Simulation summary

r2SCAN+rVV10 run on YbAuSb (P63mc) finished: density = 11.55 g/cm³, energy above competing phases = 10 meV/atom, cohesive energy = 3.86 eV/atom, states at Fermi level = 0.15 per eV per atom
r2SCAN+rVV10 run on Bi5Hf3K (P6/mmm, hexagonal), ISPIN = 1 finished: density = 9.40 g/cm³, cohesive energy = 4.02 eV/atom, states at Fermi level = 0.486 per eV per atom
r2SCAN meta-GGA run on Ru2TcSc (Fm-3m, cubic) finished: density = 9.42 g/cm³, cohesive energy = 5.83 eV/atom, states at Fermi level = 0.529 per eV per atom
r2SCAN meta-GGA run on Rb2OsRe2O12 (I41/a) finished: density = 4.57 g/cm³, energy above competing phases = 21 meV/atom, cohesive energy = 5.19 eV/atom
r2SCAN meta-GGA run on CdCu2Zr2 (P4/mbm, tetragonal) finished: density = 7.85 g/cm³, energy above competing phases = 17 meV/atom, cohesive energy = 4.24 eV/atom, states at Fermi level = 0.75 per eV per atom
r2SCAN meta-GGA run on Mg4Na3RbF12 (R32, rhombohedral) finished: density = 3.34 g/cm³, cohesive energy = 4.56 eV/atom
r2SCAN meta-GGA run on Co4LuB4 (P42/n, tetragonal) finished: density = 8.54 g/cm³, states at Fermi level = 0.258 per eV per atom
r2SCAN+rVV10 run on Ir2Ba (Fd-3m, cubic) finished: density = 14.40 g/cm³, energy above competing phases = 186 meV/atom, cohesive energy = 5.92 eV/atom, states at Fermi level = 0.71 per eV per atom
GGA-PBE run on Zr2SbI2 (P-3m1) finished: density = 5.46 g/cm³, energy above competing phases = 139 meV/atom, cohesive energy = 4.25 eV/atom, states at Fermi level = 0.43 per eV per atom
r2SCAN+rVV10 run on lead chlorobromide (Pnma, orthorhombic) finished: density = 6.58 g/cm³, cohesive energy = 3.24 eV/atom
vdW-DF-cx run on SmSI (R-3m, rhombohedral) finished: density = 5.32 g/cm³, energy above competing phases = 19 meV/atom; vs experiment: density = 5.25 g/cm³ (rhombohedral, direct density measurement)
GGA-PBE run on Bi2Pd2RhLi (P-3m1, trigonal) finished: density = 10.86 g/cm³, energy above competing phases = 87 meV/atom, cohesive energy = 3.56 eV/atom, states at Fermi level = 0.53 per eV per atom